Simulation summary

Crystal  Space group  Theory  Result
CsRbCu2S2  P2_1/m  r2SCAN + spin-orbit coupling  spin-orbit-induced spin splitting in the valence band 0.00 meV; valence-band spin-splitting coefficient α 0.00 eV Å; spin-orbit-induced spin splitting in the conduction band 0.00 meV; k-linear conduction-band spin-splitting coefficient 0.00 eV Å
CdSn2Br6  R-3m  r2SCAN+rVV10  E_hull 48 meV per atom; crystal binding energy relative to isolated atoms 2.76 eV/atom; volumetric mass density 4.80 g/cm^3; formation enthalpy with spin-orbit coupling -0.847 eV/atom
Ba2MnScS5  Cmc21  r2SCAN+rVV10  a-axis hole mass mh,a 1.9 m0; hole eff. mass (c direction) 15 m0; effective hole mass parallel to b 26 m0
MgSn2O5  Cmcm  DFT-r2SCAN  pressure derivative of the band gap 40.4 meV/GPa; calculated dE_g/d ln V -6.17 eV; calculated volume deformation potential of the minimum direct band gap -6.60 eV; bulk modulus of elasticity 152 GPa
SrRhAl9  P6_3/mmc  DFT-r2SCAN  4d-projected local density of states at the Fermi level per eV per strontium atom 0.28; 4d-projected local density of states at the Fermi level per eV per rhodium atom 0.23; 3p-projected local density of states at the Fermi level per eV per aluminum atom 0.27
Bi3Mg2Nb3O14  R-3m  DFT-HSE06  calculated minimum direct band gap 3.44 eV; calculated band gap with SOC 2.85 eV; calculated minimum direct band gap with spin-orbit coupling 2.85 eV
C9H5BrO2  P2_1  r2SCAN+rVV10  splitting of the top two valence bands 0.03 eV
Tb2Os3Si5  P4/mnc  DFT-r2SCAN  total DOS at the Fermi energy calculated with SOC 0.29 per eV per atom
CrTiV2O6  R3  r2SCAN+U  Cr-site Vzz -0.47 ×10²¹ V/m²; asymmetry parameter η of the Cr EFG tensor 0.00; abs(CQ) for Cr 1.72 MHz; highest zero-field quadrupole resonance frequency of the Cr nuclei 0.859 MHz; Ti-site Vzz 0.26 ×10²¹ V/m²; asymmetry parameter η of the Ti EFG tensor 0.00
K2Hg2CdSe4  C2/m  r2SCAN+rVV10  E_hull 45 meV per atom; crystal binding energy relative to isolated atoms 2.47 eV/atom; volumetric mass density 6.03 g/cm^3; formation enthalpy with spin-orbit coupling -0.762 eV/atom
NiRh2Ir  I4/mmm  DFT-r2SCAN  average Bader volume of Ni 9.9 Å3; average Bader volume of Rh 13.5 Å3; average Bader volume of Ir 15.6 Å3
Mn4FeGa  C2/m  DFT-r2SCAN  stiffness coefficient c11 186 GPa; stiffness coefficient c12 72.8 GPa; stiffness coefficient c13 41.3 GPa; stiffness coefficient c22 133 GPa; stiffness coefficient c23 86.3 GPa; stiffness coefficient c33 169 GPa
Ba4GaIr2O10  Cmc21  DFT-HSE06  calculated minimum direct band gap 1.26 eV
CsZnBP2O8  P-1  DFT-r2SCAN  stiffness coefficient c45 -1.6 GPa; stiffness coefficient c46 2.1 GPa; stiffness coefficient c56 -14.9 GPa
Pt4Ge2Bi3  C2/m  DFT-r2SCAN  number of electrons in occupied 6s states per Bi atom 1.9; centroid of the occupied Bi 6s PDOS (EF = 0) -10.80 eV; number of electrons in occupied 6p states per Bi atom 2.9; centroid of the occupied Bi 6p PDOS (EF = 0) -3.22 eV
PtSi2  Fm-3m  DFT-r2SCAN  shear modulus 22.3 GPa; tensile modulus 64.1 GPa; Poisson's ratio ν 0.44; volumetric mass density 8.71 g/cm^3; bulk modulus of elasticity 169 GPa; universal anisotropy index (5G_V/GR + KV/KR − 6) 0.44